AuAg6In2 in C2/m, neutral In vacancy, 36-atom cell; DFT-r2SCAN; density of electronic states g(E) within roughly 0.4 eV on either side of the Fermi level: 0.281 states/eV per atom
TiHfGe in No. 157, neutral missing Ge atom (next to 3 Hf and 6 Ti), 27 atoms per supercell; DFT-HSE06; density of electronic states g(E) within roughly 0.4 eV on either side of the Fermi level: 0.393 states/eV per atom
Ir3Ti5 in No. 193, neutral H interstitial, 32 atoms per supercell; vdW-DF3-opt1; density of electronic states g(E) within roughly 0.4 eV on either side of the Fermi level: 1.052 states/eV per atom
TiZrGe in No. 46; DFT-HSE06; density of electronic states g(E) within roughly 0.4 eV on either side of the Fermi level: 0.374 states/eV per atom
Al4Ga3Sr in No. 123, substitutional Ge on the Al site, substitution level 1/16; DFT-PBEsol; density of electronic states g(E) within roughly 0.4 eV on either side of the Fermi level: 0.288 states/eV per atom
GaBaP2O8 in No. 12; TASK (remark: doubtful: the average over energy may be far from the value at the Fermi level itself, and can even change the other way); density of electronic states g(E) within roughly 0.4 eV on either side of the Fermi level: 0.699 states/eV per atom
NiIrBaSi2 in No. 119, substitutional Pt on the Ni site, substitution level 1/5; DFT-HSE06; density of electronic states g(E) within roughly 0.4 eV on either side of the Fermi level: 0.392 states/eV per atom
xifengite (Fe5Si3), substitutional Pd on the Si site, doped with 8.33% palladium; DFT-r2SCAN; density of electronic states g(E) within roughly 0.4 eV on either side of the Fermi level: 0.650 states/eV per atom; near-EF spin polarization: -56.78 %; M_tot per cell: 39.65 Bohr magnetons; largest local magnetic moment (spin contribution): 2.705 Bohr magnetons
Cu5NiAl6 in P2/m; vdW-DF-C09 (remark: doubtful); density of electronic states g(E) within roughly 0.4 eV on either side of the Fermi level: 0.236 states/eV per atom
lithium hexachloroiridate(IV) in No. 148, substitutional S on the Cl site, doped with 16.7% sulfur; DFT-r2SCAN; density of electronic states g(E) within roughly 0.4 eV on either side of the Fermi level: 0.056 states/eV per atom; near-EF spin polarization: -47.21 %; M_tot per cell: 2 Bohr magnetons; largest local magnetic moment (spin contribution): 0.727 Bohr magnetons
FeNbTa2Zr2 in No. 12; BEEF-vdW; density of electronic states g(E) within roughly 0.4 eV on either side of the Fermi level: 0.920 states/eV per atom; enthalpy of mixing ΔH_mix from the R-3m end members Zr2Nb3Fe and Zr2Ta3Fe: 0.453 meV per atom
RuB in P-6m2, Mg substituting for Ru, 1 in 18; DFT-HSE06; density of electronic states g(E) within roughly 0.4 eV on either side of the Fermi level: 0.192 states/eV per atom